Simulation summary

Calculations on a Zn atom (bonded to 5 O; 2.42 Å from the defect) at interstitial H (charge +1; as a hydroxyl; nearest metals Zn at 2.3 Å, Ga at 2.4 Å, Zn at 2.4 Å, In at 2.6 Å and Zn at 2.7 Å) in a-InGaZnO4 model prepared by cooling at 3 K/ps with r2SCAN (remark: not checked against measurements; a learned potential made the glass; without the cell's charged background, about 0.2 eV higher per unit of positive charge; with the core hole its sign may differ) yield an initial-state zinc 1s core-electron binding energy minus its mean value in the film without defects of -0.05 eV and a defect-induced initial-state shift in the Zn 1s binding energy of the same atom of 0.09 eV.